Task: estimate the HSE06 result for S on N's site next to Zn on Al's site in wurtzite AlN in P63mc (charge +1, spin 1/2, about Cs symmetry, nucleus: Al with 4 N at 1.89 to 1.91 Å, 1.91 Å from the atom with the most spin) (remark: the isotropic part lacks core polarization).
Answer: principal ²⁷Al hyperfine value (smallest in size) -20.7 MHz, principal ²⁷Al hyperfine value (middle in size) -22.3 MHz and principal ²⁷Al hyperfine value (largest in size) -22.8 MHz